Relaxed structures from a DFT study of an adatom of H on free-standing monolayer BiOCl

They can include metastable forms and reference structures, such as a clean host or a free molecule. Learned potentials proposed many of the starting structures, and made any amorphous part.

A slab (Bi50Cl50HO50, charge +1), relaxed in rev-vdW-DF2:
151
Lattice="19.3842 0 0 0 19.3842 0 0 0 21" pbc="T T F"
Cl 3.859 0.004 7.345
Cl 7.754 0.002 7.337
Cl 11.649 0.004 7.344
Cl 3.856 3.878 7.349
Cl 7.754 3.882 7.34
Cl 11.651 3.878 7.349
Cl 3.863 7.753 7.348
Cl 7.754 7.758 7.348
Cl 11.644 7.753 7.348
Cl 7.754 11.628 7.349
Cl 3.864 15.506 7.342
Cl 7.754 15.503 7.342
Cl 11.644 15.506 7.342
Cl 0.001 0.002 7.367
Cl 15.506 0.002 7.367
Cl 15.512 3.877 7.369
Cl 19.38 3.877 7.369
Cl 15.52 7.735 7.368
Cl 19.371 7.735 7.368
Cl 3.864 11.63 7.353
Cl 11.643 11.63 7.353
Cl 15.519 11.637 7.364
Cl 19.373 11.637 7.364
Cl 15.518 15.521 7.363
Cl 19.373 15.521 7.364
Bi 1.941 1.944 8.721
Bi 5.819 1.941 8.718
Bi 9.688 1.941 8.718
Bi 13.567 1.944 8.721
Bi 1.958 5.837 8.721
Bi 5.82 5.822 8.729
Bi 9.688 5.822 8.729
Bi 13.55 5.837 8.72
Bi 17.446 5.805 8.747
Bi 1.937 9.696 8.742
Bi 5.817 9.695 8.734
Bi 9.691 9.695 8.734
Bi 13.57 9.696 8.742
Bi 17.446 9.692 8.746
Bi 1.942 13.56 8.735
Bi 5.818 13.564 8.731
Bi 9.689 13.564 8.731
Bi 13.565 13.56 8.735
Bi 17.446 13.574 8.746
Bi 1.959 17.426 8.709
Bi 5.821 17.442 8.721
Bi 9.686 17.442 8.721
Bi 13.548 17.426 8.709
Bi 17.445 17.454 8.744
Bi 17.446 1.938 8.759
O 5.819 0.001 10
O 9.688 0.001 10
O -0.001 1.939 10.044
O 3.878 1.943 10.005
O 7.754 1.94 10.002
O 11.629 1.943 10.005
O 15.509 1.939 10.044
O 1.938 3.885 10.018
O 5.819 3.878 10.006
O 9.688 3.878 10.006
O 13.569 3.885 10.018
O 0.009 5.806 10.031
O 3.88 5.818 10.013
O 7.754 5.82 10.011
O 11.628 5.818 10.012
O 15.498 5.806 10.031
O 17.446 7.743 10.031
O 1.934 7.754 10.022
O 5.814 7.756 10.016
O 9.693 7.756 10.016
O 13.574 7.754 10.022
O 3.873 9.693 10.019
O 7.754 9.694 10.015
O 11.634 9.693 10.019
O 15.512 9.692 10.032
O 19.38 9.692 10.032
O 1.933 11.632 10.024
O 5.813 11.63 10.018
O 9.694 11.63 10.018
O 13.575 11.632 10.024
O 17.446 11.635 10.028
O 0 13.576 10.031
O 3.877 13.568 10.015
O 7.754 13.565 10.013
O 11.631 13.568 10.015
O 15.507 13.576 10.031
O 1.936 15.506 10.018
O 5.818 15.506 10.008
O 9.69 15.506 10.008
O 13.571 15.505 10.018
O 17.446 15.528 10.04
O 0.012 17.45 10.021
O 3.882 17.442 10.004
O 7.754 17.445 10.005
O 11.625 17.442 10.004
O 15.496 17.45 10.021
O 1.95 19.378 10.001
O 13.557 19.378 10.001
O 17.446 0.014 10.06
O 17.446 3.854 10.064
Bi 3.901 0.002 11.291
Bi 7.754 0 11.284
Bi 11.607 0.002 11.291
Bi 0.063 3.927 11.273
Bi 3.899 3.874 11.298
Bi 7.754 3.878 11.289
Bi 11.608 3.874 11.298
Bi 15.445 3.927 11.273
Bi 0 7.767 11.315
Bi 3.882 7.756 11.298
Bi 7.754 7.757 11.299
Bi 11.625 7.756 11.298
Bi 15.508 7.767 11.315
Bi -0.001 11.63 11.312
Bi 3.881 11.631 11.302
Bi 7.754 11.631 11.301
Bi 11.627 11.631 11.302
Bi 15.508 11.63 11.312
Bi 0.018 15.487 11.301
Bi 3.888 15.508 11.293
Bi 7.754 15.505 11.292
Bi 11.619 15.508 11.293
Bi 15.489 15.487 11.301
Bi 0.076 19.345 11.253
Bi 15.431 19.345 11.253
Cl 1.966 1.933 12.689
Cl 5.814 1.937 12.675
Cl 9.694 1.937 12.675
Cl 13.541 1.933 12.689
Cl 1.931 5.797 12.69
Cl 5.814 5.81 12.68
Cl 9.693 5.81 12.68
Cl 13.576 5.797 12.69
Cl 17.446 5.792 12.711
Cl 1.931 9.689 12.69
Cl 5.812 9.691 12.682
Cl 9.695 9.691 12.682
Cl 13.577 9.689 12.69
Cl 17.446 9.685 12.697
Cl 1.931 13.582 12.688
Cl 5.814 13.573 12.68
Cl 9.693 13.573 12.68
Cl 13.576 13.582 12.688
Cl 17.446 13.582 12.696
Cl 1.947 17.462 12.686
Cl 5.815 17.453 12.674
Cl 9.692 17.453 12.674
Cl 13.561 17.462 12.686
Cl 17.446 17.538 12.815
Cl 17.446 1.498 13.607
H 17.446 0.165 13.663

A slab (Bi50Cl50HO50, net moment 1 μB), relaxed in r2SCAN+rVV10:
151
Lattice="19.2536 0 0 0 19.2536 0 0 0 21" pbc="T T F"
Cl 0 0 7.193
Cl 3.85 0 7.189
Cl 7.701 0 7.186
Cl 11.553 0 7.186
Cl 15.404 0 7.189
Cl 0 3.85 7.189
Cl 3.85 3.85 7.187
Cl 15.403 3.85 7.187
Cl 7.701 3.85 7.185
Cl 11.552 3.85 7.185
Cl 0 7.701 7.186
Cl 3.85 7.701 7.185
Cl 7.701 7.701 7.185
Cl 11.552 7.701 7.185
Cl 15.403 7.701 7.185
Cl 0 11.552 7.186
Cl 3.85 11.552 7.185
Cl 7.701 11.552 7.185
Cl 11.552 11.552 7.185
Cl 15.403 11.552 7.185
Cl 0 15.404 7.189
Cl 3.849 15.404 7.188
Cl 7.701 15.403 7.185
Cl 11.552 15.403 7.185
Cl 15.404 15.403 7.188
Bi 1.924 1.925 8.578
Bi 5.776 1.926 8.573
Bi 9.627 1.925 8.572
Bi 13.477 1.926 8.573
Bi 17.329 1.925 8.578
Bi 1.926 5.776 8.573
Bi 5.776 5.776 8.572
Bi 9.627 5.776 8.572
Bi 13.477 5.776 8.572
Bi 17.327 5.776 8.573
Bi 1.925 9.627 8.572
Bi 5.776 9.627 8.572
Bi 9.627 9.627 8.571
Bi 13.477 9.627 8.572
Bi 17.328 9.627 8.572
Bi 1.926 13.478 8.573
Bi 5.776 13.477 8.572
Bi 9.627 13.477 8.572
Bi 13.477 13.477 8.572
Bi 17.328 13.478 8.573
Bi 1.925 17.329 8.578
Bi 5.776 17.328 8.573
Bi 9.627 17.328 8.572
Bi 13.477 17.328 8.573
Bi 17.329 17.329 8.578
O 1.929 0 9.844
O 5.776 0 9.838
O 9.627 0 9.838
O 13.477 0 9.839
O 17.325 0 9.844
O 0 1.929 9.844
O 3.852 1.926 9.841
O 7.702 1.925 9.838
O 11.552 1.925 9.838
O 15.401 1.926 9.841
O 1.926 3.852 9.841
O 5.777 3.851 9.838
O 9.627 3.851 9.837
O 13.476 3.851 9.838
O 17.327 3.852 9.841
O 0 5.776 9.838
O 3.851 5.777 9.838
O 7.702 5.776 9.837
O 11.552 5.776 9.837
O 15.402 5.777 9.838
O 1.925 7.702 9.838
O 5.776 7.702 9.838
O 9.627 7.702 9.837
O 13.477 7.702 9.838
O 17.328 7.702 9.838
O 0 9.627 9.838
O 3.851 9.627 9.838
O 7.702 9.627 9.837
O 11.552 9.627 9.837
O 15.403 9.627 9.837
O 1.925 11.552 9.838
O 5.776 11.552 9.838
O 9.627 11.552 9.837
O 13.477 11.552 9.838
O 17.328 11.552 9.838
O 0 13.477 9.839
O 3.851 13.477 9.838
O 7.702 13.477 9.838
O 11.552 13.477 9.838
O 15.402 13.476 9.838
O 1.926 15.401 9.841
O 5.777 15.402 9.838
O 9.627 15.403 9.837
O 13.477 15.402 9.838
O 17.327 15.401 9.841
O 0 17.325 9.844
O 3.852 17.327 9.841
O 7.702 17.328 9.838
O 11.552 17.328 9.838
O 15.401 17.327 9.841
Bi 0 0 11.117
Bi 3.854 0 11.105
Bi 7.702 0 11.104
Bi 11.551 0 11.104
Bi 15.399 0 11.105
Bi 0 3.854 11.105
Bi 3.852 3.852 11.105
Bi 7.702 3.851 11.103
Bi 11.552 3.851 11.103
Bi 15.402 3.852 11.105
Bi 0 7.702 11.104
Bi 3.851 7.702 11.103
Bi 7.702 7.702 11.103
Bi 11.552 7.702 11.103
Bi 15.402 7.702 11.103
Bi 0 11.551 11.104
Bi 3.851 11.552 11.104
Bi 7.702 11.552 11.103
Bi 11.552 11.552 11.103
Bi 15.403 11.552 11.104
Bi 0 15.4 11.105
Bi 3.852 15.402 11.105
Bi 7.702 15.402 11.104
Bi 11.552 15.403 11.103
Bi 15.402 15.402 11.105
Cl 1.932 1.931 12.494
Cl 5.779 1.926 12.492
Cl 9.627 1.925 12.49
Cl 13.475 1.926 12.491
Cl 17.321 1.932 12.494
Cl 1.926 5.778 12.492
Cl 5.777 5.777 12.491
Cl 9.627 5.776 12.49
Cl 13.476 5.777 12.491
Cl 17.327 5.778 12.492
Cl 1.925 9.627 12.49
Cl 5.777 9.627 12.49
Cl 9.627 9.627 12.49
Cl 13.477 9.627 12.49
Cl 17.328 9.627 12.49
Cl 1.927 13.475 12.492
Cl 5.777 13.476 12.491
Cl 9.627 13.477 12.49
Cl 13.476 13.476 12.491
Cl 17.327 13.475 12.492
Cl 1.931 17.322 12.494
Cl 5.779 17.327 12.492
Cl 9.627 17.328 12.49
Cl 13.475 17.327 12.492
Cl 17.322 17.322 12.494
H 19.249 0.012 13.815

A slab (Bi50Cl50HO50, net moment 1 μB), relaxed in rev-vdW-DF2:
151
Lattice="19.3842 0 0 0 19.3842 0 0 0 21" pbc="T T F"
Cl 0.001 -0.002 7.173
Cl 3.877 -0.001 7.169
Cl 7.753 0 7.167
Cl 11.631 0 7.167
Cl 15.508 -0.001 7.169
Cl 0.001 3.876 7.169
Cl 3.877 3.876 7.168
Cl 7.754 3.877 7.166
Cl 11.631 3.877 7.166
Cl 15.51 3.876 7.168
Cl 0.001 7.753 7.167
Cl 3.877 7.754 7.166
Cl 7.754 7.754 7.165
Cl 11.631 7.754 7.165
Cl 15.508 7.753 7.166
Cl 0 11.631 7.167
Cl 3.877 11.631 7.166
Cl 7.754 11.631 7.165
Cl 11.63 11.63 7.165
Cl 15.508 11.63 7.166
Cl 0.001 15.507 7.17
Cl 3.878 15.508 7.169
Cl 7.753 15.507 7.166
Cl 11.63 15.506 7.166
Cl 15.507 15.506 7.168
Bi 1.938 1.937 8.568
Bi 5.816 1.938 8.561
Bi 9.692 1.938 8.561
Bi 13.569 1.939 8.562
Bi 17.447 1.938 8.567
Bi 1.939 5.815 8.562
Bi 5.816 5.816 8.561
Bi 9.692 5.816 8.561
Bi 13.568 5.817 8.561
Bi 17.445 5.816 8.562
Bi 1.94 9.692 8.561
Bi 5.816 9.692 8.561
Bi 9.692 9.692 8.56
Bi 13.569 9.693 8.561
Bi 17.446 9.693 8.561
Bi 1.939 13.569 8.562
Bi 5.816 13.568 8.561
Bi 9.692 13.568 8.561
Bi 13.569 13.569 8.561
Bi 17.446 13.569 8.562
Bi 1.939 17.446 8.568
Bi 5.816 17.444 8.562
Bi 9.693 17.445 8.561
Bi 13.571 17.445 8.562
Bi 17.449 17.447 8.568
O 1.942 -0.001 9.849
O 5.816 0 9.843
O 9.692 0 9.842
O 13.569 0 9.842
O 17.443 -0.001 9.848
O 0 1.942 9.848
O 3.879 1.939 9.845
O 7.754 1.938 9.842
O 11.63 1.939 9.842
O 15.506 1.94 9.845
O 1.94 3.878 9.845
O 5.817 3.877 9.842
O 9.692 3.877 9.841
O 13.568 3.878 9.842
O 17.445 3.879 9.845
O 0.001 5.816 9.843
O 3.878 5.816 9.842
O 7.754 5.816 9.842
O 11.63 5.816 9.841
O 15.507 5.817 9.842
O 1.939 7.754 9.842
O 5.816 7.755 9.842
O 9.692 7.754 9.841
O 13.568 7.754 9.842
O 17.446 7.754 9.842
O 0 9.692 9.842
O 3.877 9.692 9.842
O 7.754 9.692 9.841
O 11.63 9.692 9.841
O 15.507 9.692 9.841
O 1.939 11.63 9.843
O 5.816 11.63 9.842
O 9.692 11.63 9.841
O 13.568 11.63 9.842
O 17.446 11.63 9.842
O 0 13.568 9.843
O 3.878 13.568 9.843
O 7.754 13.568 9.842
O 11.63 13.568 9.842
O 15.507 13.567 9.842
O 1.94 15.506 9.845
O 5.816 15.506 9.842
O 9.692 15.507 9.842
O 13.568 15.506 9.842
O 17.445 15.505 9.845
O 0 17.442 9.848
O 3.879 17.445 9.845
O 7.754 17.445 9.842
O 11.63 17.445 9.842
O 15.506 17.444 9.845
Bi 0.001 0 11.137
Bi 3.882 0 11.125
Bi 7.755 -0.001 11.123
Bi 11.63 0 11.123
Bi 15.504 0.001 11.123
Bi -0.001 3.882 11.124
Bi 3.878 3.878 11.124
Bi 7.753 3.877 11.123
Bi 11.629 3.878 11.122
Bi 15.504 3.88 11.124
Bi 0 7.756 11.123
Bi 3.877 7.755 11.123
Bi 7.754 7.754 11.123
Bi 11.63 7.754 11.123
Bi 15.507 7.755 11.123
Bi 0 11.629 11.123
Bi 3.878 11.63 11.123
Bi 7.754 11.63 11.123
Bi 11.63 11.63 11.123
Bi 15.507 11.631 11.123
Bi 0.001 15.504 11.125
Bi 3.878 15.505 11.125
Bi 7.754 15.506 11.123
Bi 11.63 15.507 11.123
Bi 15.507 15.506 11.124
Cl 1.946 1.944 12.521
Cl 5.818 1.94 12.519
Cl 9.692 1.938 12.518
Cl 13.566 1.94 12.519
Cl 17.44 1.944 12.52
Cl 1.941 5.818 12.519
Cl 5.817 5.817 12.518
Cl 9.692 5.816 12.518
Cl 13.568 5.816 12.518
Cl 17.445 5.818 12.519
Cl 1.938 9.692 12.519
Cl 5.816 9.692 12.518
Cl 9.692 9.692 12.518
Cl 13.568 9.692 12.518
Cl 17.446 9.692 12.518
Cl 1.94 13.567 12.52
Cl 5.816 13.568 12.519
Cl 9.692 13.568 12.518
Cl 13.567 13.567 12.518
Cl 17.444 13.566 12.519
Cl 1.945 17.439 12.522
Cl 5.817 17.445 12.52
Cl 9.691 17.446 12.518
Cl 13.565 17.444 12.519
Cl 17.439 17.437 12.521
H 19.369 0.014 13.835

A slab (Bi50Cl50HO50, charge -1), relaxed in rev-vdW-DF2:
151
Lattice="19.3842 0 0 0 19.3842 0 0 0 21" pbc="T T F"
Cl 0 0 7.129
Cl 3.959 0 7.074
Cl 7.755 0 7.085
Cl 11.631 0 7.083
Cl 15.428 0 7.072
Cl 3.908 3.906 7.097
Cl 7.756 3.881 7.074
Cl 11.63 3.882 7.072
Cl 15.479 3.908 7.097
Cl 0.002 3.957 7.073
Cl 0.002 7.754 7.084
Cl 3.882 7.755 7.073
Cl 7.758 7.758 7.06
Cl 11.626 7.758 7.059
Cl 15.504 7.756 7.073
Cl 0.001 11.63 7.084
Cl 3.882 11.629 7.073
Cl 7.758 11.626 7.06
Cl 11.626 11.626 7.059
Cl 15.504 11.629 7.073
Cl 0 15.427 7.073
Cl 3.908 15.478 7.097
Cl 7.756 15.504 7.074
Cl 11.63 15.503 7.073
Cl 15.478 15.477 7.097
Bi 5.79 1.943 8.479
Bi 9.692 1.936 8.482
Bi 13.592 1.943 8.479
Bi 1.94 5.791 8.479
Bi 5.821 5.823 8.472
Bi 9.691 5.818 8.479
Bi 13.56 5.823 8.472
Bi 17.439 5.791 8.48
Bi 1.934 9.692 8.482
Bi 5.816 9.692 8.479
Bi 9.691 9.692 8.473
Bi 13.566 9.693 8.479
Bi 17.446 9.692 8.483
Bi 1.942 13.593 8.48
Bi 5.823 13.561 8.473
Bi 9.692 13.567 8.479
Bi 13.561 13.562 8.472
Bi 17.441 13.594 8.479
Bi 5.791 17.441 8.48
Bi 9.693 17.448 8.482
Bi 13.593 17.442 8.479
Bi 1.881 1.884 8.597
Bi 17.499 1.883 8.597
Bi 1.882 17.501 8.598
Bi 17.5 17.502 8.597
O 2.051 0 9.79
O 5.81 0 9.758
O 9.693 0 9.761
O 13.573 0 9.758
O 17.332 0 9.789
O 7.753 1.94 9.761
O 11.632 1.94 9.762
O 3.904 1.971 9.813
O 15.48 1.971 9.813
O -0.001 2.051 9.79
O 1.97 3.904 9.813
O 5.827 3.898 9.767
O 9.693 3.876 9.754
O 13.557 3.899 9.767
O 17.412 3.904 9.813
O 0 5.811 9.758
O 3.898 5.827 9.767
O 7.763 5.823 9.758
O 11.621 5.823 9.759
O 15.485 5.828 9.767
O 1.939 7.752 9.761
O 5.823 7.763 9.758
O 9.692 7.759 9.752
O 13.561 7.763 9.759
O 17.444 7.753 9.762
O 0 9.692 9.762
O 3.876 9.692 9.753
O 7.759 9.692 9.752
O 11.625 9.692 9.752
O 15.508 9.692 9.754
O 1.94 11.632 9.761
O 5.823 11.621 9.759
O 9.692 11.625 9.752
O 13.561 11.621 9.759
O 17.444 11.631 9.762
O 0 13.573 9.758
O 3.899 13.557 9.767
O 7.763 13.561 9.758
O 11.621 13.561 9.759
O 15.485 13.557 9.767
O 1.971 15.48 9.814
O 5.828 15.486 9.767
O 9.693 15.508 9.754
O 13.557 15.485 9.767
O 17.413 15.481 9.813
O 0 17.333 9.79
O 3.904 17.413 9.813
O 7.754 17.444 9.761
O 11.633 17.444 9.762
O 15.48 17.413 9.814
Bi 3.894 0 11.029
Bi 7.752 0 11.038
Bi 11.635 0 11.039
Bi 15.491 0 11.031
Bi 0 3.894 11.03
Bi 3.914 3.913 11.046
Bi 7.759 3.873 11.04
Bi 11.625 3.873 11.041
Bi 15.471 3.914 11.046
Bi 3.871 7.759 11.04
Bi 7.754 7.755 11.035
Bi 11.628 7.756 11.035
Bi 15.509 7.76 11.041
Bi 19.382 7.751 11.039
Bi -0.002 11.633 11.039
Bi 3.872 11.624 11.04
Bi 7.755 11.628 11.036
Bi 11.628 11.629 11.036
Bi 15.51 11.625 11.041
Bi 0 15.491 11.03
Bi 3.913 15.471 11.047
Bi 7.76 15.511 11.04
Bi 11.625 15.511 11.041
Bi 15.471 15.471 11.046
Bi 0.002 0.001 12.095
Cl 9.692 1.938 12.448
Cl 1.939 9.692 12.448
Cl 9.692 9.692 12.449
Cl 17.447 9.692 12.448
Cl 9.693 17.446 12.448
Cl 5.872 1.966 12.469
Cl 13.514 1.966 12.472
Cl 5.84 5.839 12.459
Cl 9.692 5.823 12.451
Cl 13.546 5.84 12.459
Cl 1.966 5.87 12.47
Cl 17.419 5.871 12.471
Cl 5.824 9.692 12.45
Cl 13.562 9.692 12.451
Cl 1.966 13.514 12.47
Cl 5.84 13.546 12.459
Cl 13.546 13.544 12.46
Cl 17.418 13.513 12.47
Cl 9.693 13.561 12.451
Cl 5.871 17.418 12.468
Cl 13.514 17.418 12.471
Cl 1.953 1.956 12.567
Cl 17.431 1.95 12.567
Cl 1.954 17.428 12.566
Cl 17.431 17.433 12.566
H 0.003 0 13.941

A slab (Bi50Cl50HO50, charge -2, net moment 1 μB), relaxed in r2SCAN+rVV10:
151
Lattice="19.2536 0 0 0 19.2536 0 0 0 21" pbc="T T F"
Cl 11.537 7.717 6.943
Cl 7.717 11.537 6.943
Cl 0 0 7.045
Cl 3.927 0.001 6.972
Cl 7.7 0.002 6.995
Cl 15.327 -0.002 6.972
Cl 7.686 3.845 6.981
Cl 11.527 3.848 6.959
Cl 0.001 3.926 6.972
Cl 3.866 3.866 7.017
Cl 15.365 3.889 6.997
Cl 0.002 7.701 6.995
Cl 3.845 7.686 6.98
Cl 7.695 7.694 6.95
Cl 15.405 7.727 6.958
Cl 3.848 11.527 6.958
Cl 11.559 11.559 6.951
Cl 15.408 11.568 6.981
Cl 19.251 11.553 6.995
Cl -0.001 15.327 6.972
Cl 3.889 15.365 6.996
Cl 7.727 15.406 6.958
Cl 11.568 15.409 6.981
Cl 15.388 15.387 7.017
Cl 11.554 19.251 6.995
Bi 5.732 1.911 8.417
Bi 9.618 1.918 8.392
Bi 13.496 1.943 8.404
Bi 1.911 5.732 8.416
Bi 5.769 5.769 8.389
Bi 9.618 5.777 8.375
Bi 13.469 5.784 8.373
Bi 17.31 5.758 8.404
Bi 1.918 9.618 8.392
Bi 5.777 9.619 8.375
Bi 9.627 9.627 8.363
Bi 13.476 9.635 8.375
Bi 17.336 9.635 8.392
Bi 1.944 13.496 8.404
Bi 5.784 13.469 8.372
Bi 9.635 13.476 8.375
Bi 13.484 13.484 8.389
Bi 17.343 13.521 8.416
Bi 5.758 17.31 8.405
Bi 9.635 17.336 8.392
Bi 13.521 17.343 8.416
Bi 1.864 1.864 8.518
Bi 17.373 1.88 8.503
Bi 1.881 17.372 8.502
Bi 17.39 17.39 8.518
O 9.619 3.851 9.636
O 13.42 3.882 9.626
O 7.706 5.78 9.645
O 11.529 5.799 9.637
O 15.371 5.834 9.626
O 5.78 7.706 9.645
O 9.619 7.709 9.626
O 13.454 7.724 9.637
O 3.851 9.619 9.635
O 7.709 9.619 9.626
O 11.544 9.634 9.626
O 15.402 9.635 9.636
O 5.8 11.529 9.637
O 9.634 11.544 9.626
O 13.473 11.548 9.645
O 3.882 13.419 9.625
O 7.725 13.454 9.637
O 11.548 13.474 9.645
O 5.834 15.371 9.625
O 9.634 15.402 9.636
O 9.627 0 9.659
O 13.496 0.01 9.676
O 17.192 0.016 9.659
O 3.87 1.95 9.736
O 7.696 1.921 9.663
O 11.544 1.922 9.655
O 15.364 1.976 9.723
O 19.238 2.061 9.659
O 1.95 3.87 9.735
O 5.78 3.867 9.673
O 17.277 3.89 9.723
O 3.867 5.78 9.672
O 19.244 5.758 9.676
O 1.921 7.696 9.662
O 17.332 7.71 9.655
O 0 9.627 9.658
O 1.922 11.544 9.655
O 17.332 11.557 9.662
O 0.01 13.496 9.676
O 15.387 13.473 9.673
O 1.977 15.363 9.723
O 13.474 15.387 9.673
O 17.304 15.384 9.735
O 0.016 17.192 9.658
O 3.89 17.277 9.723
O 7.71 17.332 9.655
O 11.557 17.332 9.663
O 15.384 17.304 9.735
O 2.062 19.238 9.658
O 5.757 19.244 9.677
Bi 11.558 0.006 10.924
Bi 15.424 0.031 10.937
Bi 7.703 3.845 10.917
Bi 19.222 3.83 10.936
Bi 3.872 3.873 10.947
Bi 11.545 3.859 10.901
Bi 3.845 7.703 10.917
Bi 7.702 7.703 10.901
Bi 11.544 7.709 10.898
Bi 15.395 7.708 10.9
Bi 19.248 7.695 10.924
Bi 3.859 11.545 10.9
Bi 7.709 11.544 10.898
Bi 0.006 11.558 10.924
Bi 11.551 11.551 10.901
Bi 15.409 11.551 10.917
Bi 0.031 15.424 10.936
Bi 7.708 15.395 10.9
Bi 11.55 15.409 10.917
Bi 15.381 15.381 10.947
Bi 3.829 19.222 10.936
Bi 7.695 19.248 10.924
Bi 15.374 3.879 10.974
Bi 3.879 15.373 10.974
Bi 0.001 0.002 12.23
Cl 9.62 1.927 12.329
Cl 13.384 1.981 12.342
Cl 5.806 5.805 12.342
Cl 9.615 5.796 12.324
Cl 13.411 5.843 12.34
Cl 17.274 5.871 12.342
Cl 1.928 9.619 12.329
Cl 5.797 9.614 12.324
Cl 9.627 9.627 12.322
Cl 13.457 9.639 12.324
Cl 17.326 9.634 12.329
Cl 1.981 13.384 12.341
Cl 5.843 13.411 12.34
Cl 13.448 13.448 12.342
Cl 9.639 13.457 12.324
Cl 5.869 17.273 12.342
Cl 9.634 17.326 12.329
Cl 5.837 1.948 12.361
Cl 1.948 5.837 12.361
Cl 17.306 13.416 12.361
Cl 13.418 17.305 12.361
Cl 1.973 1.974 12.484
Cl 2.271 16.981 12.549
Cl 17.283 17.281 12.482
Cl 16.983 2.272 12.55
H 0.003 19.251 14.057

A slab (Bi50Cl50HO50, charge -2, net moment 1 μB), relaxed in rev-vdW-DF2:
151
Lattice="19.3842 0 0 0 19.3842 0 0 0 21" pbc="T T F"
Cl 0 0 7.142
Cl 3.953 0 7.086
Cl 7.754 0 7.094
Cl 11.631 0 7.094
Cl 15.432 0 7.087
Cl 3.905 3.905 7.108
Cl 7.756 3.881 7.084
Cl 11.628 3.881 7.084
Cl 15.478 3.906 7.108
Cl 0 3.953 7.086
Cl 0 7.754 7.094
Cl 3.881 7.756 7.084
Cl 7.758 7.758 7.071
Cl 11.626 7.758 7.071
Cl 15.503 7.756 7.084
Cl 0 11.63 7.094
Cl 3.881 11.628 7.084
Cl 7.758 11.626 7.071
Cl 11.626 11.626 7.071
Cl 15.503 11.629 7.084
Cl 0 15.432 7.086
Cl 3.906 15.478 7.108
Cl 7.756 15.503 7.084
Cl 11.629 15.503 7.084
Cl 15.479 15.479 7.108
Bi 5.792 1.943 8.504
Bi 9.692 1.937 8.508
Bi 13.592 1.943 8.504
Bi 1.943 5.792 8.504
Bi 5.823 5.823 8.499
Bi 9.692 5.817 8.505
Bi 13.561 5.823 8.499
Bi 17.441 5.792 8.504
Bi 1.937 9.692 8.508
Bi 5.817 9.692 8.505
Bi 9.692 9.692 8.5
Bi 13.567 9.692 8.505
Bi 17.447 9.692 8.508
Bi 1.943 13.592 8.504
Bi 5.823 13.561 8.499
Bi 9.692 13.567 8.505
Bi 13.561 13.561 8.499
Bi 17.441 13.592 8.504
Bi 5.792 17.441 8.504
Bi 9.692 17.447 8.508
Bi 13.592 17.441 8.504
Bi 1.883 1.883 8.625
Bi 17.501 1.883 8.624
Bi 1.883 17.501 8.624
Bi 17.501 17.501 8.624
O 2.048 0 9.819
O 5.812 0 9.78
O 9.692 0 9.785
O 13.572 0 9.78
O 17.337 0 9.819
O 7.753 1.94 9.785
O 11.631 1.94 9.786
O 0 2.047 9.819
O 3.904 1.97 9.836
O 15.48 1.97 9.835
O 1.97 3.905 9.835
O 5.827 3.898 9.79
O 9.692 3.877 9.778
O 13.557 3.898 9.79
O 17.414 3.905 9.835
O 0 5.812 9.78
O 3.898 5.827 9.79
O 7.763 5.822 9.783
O 11.622 5.822 9.783
O 15.486 5.827 9.79
O 1.94 7.753 9.785
O 5.822 7.763 9.783
O 9.692 7.758 9.777
O 13.562 7.763 9.783
O 17.444 7.753 9.785
O 0 9.692 9.785
O 3.877 9.692 9.777
O 7.759 9.692 9.777
O 11.626 9.692 9.777
O 15.507 9.692 9.778
O 1.94 11.631 9.785
O 5.823 11.621 9.783
O 9.692 11.626 9.777
O 13.562 11.622 9.783
O 17.444 11.631 9.785
O 0 13.572 9.78
O 3.899 13.557 9.79
O 7.763 13.562 9.783
O 11.622 13.562 9.783
O 15.486 13.557 9.79
O 1.971 15.48 9.835
O 5.827 15.486 9.79
O 9.692 15.507 9.778
O 13.557 15.486 9.79
O 17.414 15.48 9.835
O 0 17.337 9.819
O 3.905 17.414 9.835
O 7.753 17.444 9.786
O 11.631 17.444 9.785
O 15.48 17.414 9.835
Bi 3.896 0 11.051
Bi 7.751 0 11.059
Bi 11.633 0 11.059
Bi 15.488 0 11.051
Bi 0 3.897 11.051
Bi 3.912 3.912 11.066
Bi 7.759 3.874 11.061
Bi 11.624 3.874 11.061
Bi 15.472 3.912 11.066
Bi 0 7.752 11.059
Bi 3.874 7.76 11.061
Bi 7.755 7.756 11.057
Bi 11.629 7.755 11.057
Bi 15.51 7.76 11.061
Bi 0 11.633 11.059
Bi 3.874 11.624 11.061
Bi 7.755 11.629 11.057
Bi 11.629 11.629 11.057
Bi 15.51 11.625 11.061
Bi 0 15.488 11.051
Bi 3.912 15.472 11.066
Bi 7.76 15.51 11.061
Bi 11.625 15.51 11.061
Bi 15.472 15.472 11.067
Bi 0 0 12.075
Cl 9.692 1.938 12.485
Cl 5.868 1.965 12.509
Cl 13.517 1.965 12.508
Cl 5.838 5.838 12.496
Cl 9.692 5.822 12.489
Cl 13.546 5.838 12.496
Cl 1.965 5.867 12.509
Cl 17.42 5.868 12.509
Cl 1.938 9.692 12.485
Cl 5.822 9.692 12.489
Cl 9.692 9.692 12.488
Cl 13.562 9.692 12.489
Cl 17.446 9.692 12.485
Cl 1.965 13.517 12.508
Cl 5.838 13.546 12.496
Cl 13.546 13.546 12.496
Cl 17.419 13.517 12.509
Cl 9.692 13.562 12.489
Cl 5.868 17.419 12.509
Cl 9.692 17.446 12.485
Cl 13.517 17.419 12.509
Cl 1.951 1.951 12.591
Cl 17.434 1.951 12.592
Cl 1.951 17.433 12.592
Cl 17.433 17.433 12.591
H 0.002 -0.002 13.929
